Calculated properties

r2SCAN+SOC gives a neutral indium vacancy (site 2 of 2) in tetragonal In₃Pd₁₂Sb (No. 123) (32-atom supercell) an electronic DOS in a window of about ±0.4 eV centered on the Fermi energy of 0.694 states/eV per atom. hybrid DFT (HSE06) gives the (100) surface of orthorhombic ZnBaO₂ (No. 33) (t_film = 15.8 Å) an ionization energy of 3.61 eV. r2SCAN+D3(BJ) predicts that a neutral Cu interstitial in VPt2Se4Te2 (C2/m) (27-atom cell, from the pure elements) has a ΔEf of 0.27 eV. DFT-PBEsol gives monoclinic Ni₃Si₄ (No. 12) an electronic DOS in a window of about ±0.4 eV centered on the Fermi energy of 0.321 states/eV per atom. DFT-PBEsol predicts that the (101̄0) surface of trigonal NbTaN (No. 164) (t_film = 10.7 Å) has an electronic DOS in a window of about ±0.2 eV centered on the Fermi energy of 0.653 states/eV per atom. DFT-PBEsol predicts that the (100) surface of Y3CuO (Cmcm) (5.3 Å film) has an electronic DOS in a window of about ±0.4 eV centered on the Fermi energy of 1.054 states/eV per atom. hybrid DFT (HSE06) predicts that a neutral bismuth antisite on the iodine site in tetragonal Bi₂YbO₄I (No. 123) (32-atom simulation cell, with respect to the elemental phases) (remark: doubtful: it includes the strain energy of another functional's geometry) has a ΔEf of 2.51 eV. HISS predicts that the (100) surface of YRh2Ga2 (P4/nmm) (4.2 Å film) has an electron work function of 4.11 eV. MGGAC predicts that the (101) surface of tetragonal AlPt₅ (No. 123) (t_film = 10.8 Å) has an electron work function of 5.18 eV. r2SCAN+SOC gives the (010) surface of monoclinic In₂Pt₂Sr (No. 12) (t_film = 8.8 Å) an electron work function of 3.77 eV. DFT (r2SCAN) gives the (11-20) surface of SrIrNiZn (R3m) (4.2 Å film) an electronic DOS in a window of about ±0.2 eV centered on the Fermi energy of 0.672 states/eV per atom. r2SCAN+D3(BJ) predicts that rhombohedral Ti₃ZrTe₈ (No. 166) has a formation energy of -0.86 eV/atom. BEEF-vdW predicts that the (010) surface of monoclinic SnCd₃K₂P₄ (No. 8) (t_film = 8.6 Å) (remark: doubtful: it includes the strain energy of another functional's geometry) has a surface energy γ of 0.47 J/m2. DFT (r2SCAN) gives tetragonal Zn₄PdPt₂ (No. 139) an electronic DOS in a window of about ±0.4 eV centered on the Fermi energy of 0.265 states/eV per atom. vdW-DF3-opt1 gives the (112̄0) surface of hexagonal Ga₂Au₂HfBa (No. 187) (t_film = 8.9 Å) (remark: doubtful: it includes the strain energy of another functional's geometry) a surface energy γ of 1.33 J/m2. HSE12s gives Zn5SeTe4 (Cm) a theoretical largest spacing between adjacent energy levels near the Fermi level of 2.255 eV and a theoretical electronic gap between occupied and empty levels of 2.255 eV. DFT-PBEsol gives hexagonal Al₂GaLa₂Ge (No. 187) a frequency of the lowest Γ-point optical mode (negative values denote imaginary frequencies) of 44.54 cm⁻¹. DFT-PBEsol gives CaMgGa3 (I-4m2) a C33 of 120.5 GPa, a C44 of 41.90 GPa, an isotropic Poisson ratio (VRH) of 0.214, a longitudinal sound speed in the polycrystalline material of 4.833 km/s, a polycrystalline transverse sound velocity of 2.916 km/s and a Debye temperature from elastic constants of 351.6 K. DFT (LDA) predicts that monoclinic Ga₂Cs₂As₂O (No. 12) (remark: doubtful) has a direction-averaged hole mass mh (harmonic mean) of 0.380 mₑ. DFT (r2SCAN) predicts that a neutral magnesium antisite on the copper site (next to 2 Cu and 8 Zn) in triclinic Zn₉Cu₃Mg (No. 2) (26-atom supercell) has an electronic DOS in a window of about ±0.4 eV centered on the Fermi energy of 0.291 states/eV per atom. DFT (r2SCAN) predicts that the (100) surface of orthorhombic Rh₃Zr₃Hf₂ (No. 71) (t_film = 5.1 Å) has an electronic DOS in a window of about ±0.2 eV centered on the Fermi energy of 0.765 states/eV per atom. MACE-MPA-0 (machine-learned potential) predicts that a neutral germanium vacancy in hexagonal Lu₅Ge₃O (No. 193) (36-atom simulation cell, with respect to the elemental phases) has a ΔEf of 3.03 eV. DFT (r2SCAN) gives the (112̄0) surface of hexagonal RuLa (No. 194) (t_film = 4.9 Å) a mean nearest-neighbor separation of 2.647 Å, a geometric slab thickness excluding atomic radii of 3.075 Å and a shortest interatomic distance of 2.422 Å. DFT-PBEsol predicts that a neutral As vacancy (next to 2 Al and 2 Ga) in Ga3AlAs2Sb2 (C2) (48-atom cell, from the pure elements) (remark: doubtful: it includes the strain energy of another functional's geometry) has a ΔEf of 3.00 eV. RS-DDH predicts that tantalum on the bismuth site in hexagonal Bi₂Si₃O₉ (No. 176) (substitution level 1/4) has a theoretical largest spacing between adjacent energy levels near the Fermi level of 4.199 eV and a theoretical electronic gap between occupied and empty levels of 4.199 eV. r2SCAN+SOC gives tetragonal Ag₈Rh (No. 139) an electronic DOS in a window of about ±0.4 eV centered on the Fermi energy of 0.409 states/eV per atom. PET-OMAD-S (machine-learned potential) predicts that trigonal PbAlTi₆ (No. 164) has a mean atomic volume of 17.0 Å³ per atom. hybrid DFT (HSE06) gives a neutral germanium antisite on the silicon site in orthorhombic GeSi₄O₁₀ (No. 22) (30-atom simulation cell, with respect to the elemental phases) a ΔEf of 3.78 eV. DFT-PBEsol gives a neutral tellurium vacancy in trigonal Hg₂Cd₄Se₅Te (No. 156) (48-atom simulation cell, with respect to the elemental phases) a ΔEf of 2.18 eV. SCAN predicts that a neutral niobium antisite on the ruthenium site in tetragonal Ru₂MoNb₃ (No. 123) (24-atom supercell) has an electronic DOS in a window of about ±0.4 eV centered on the Fermi energy of 0.577 states/eV per atom. DFT (r2SCAN) gives aluminum on the germanium site in hexagonal Nb₄GeC₂Sb (No. 187) (substitution level 1/4) an a of 3.286 Å, a c-axis length of 12.98 Å, an average nearest-neighbor distance at the 6-coordinate dopant site of 2.784 Å and a relative change in mean atomic volume of 0.140 %. DFT-PBEsol predicts that rubidium on the strontium site (6-fold site) in monoclinic MoSr₂O₅ (No. 12) (substitution level 1/8) has a net spin magnetic moment per cell of 1 Bohr magnetons and a highest spin magnetic moment among all atomic sites of 0.383 Bohr magnetons.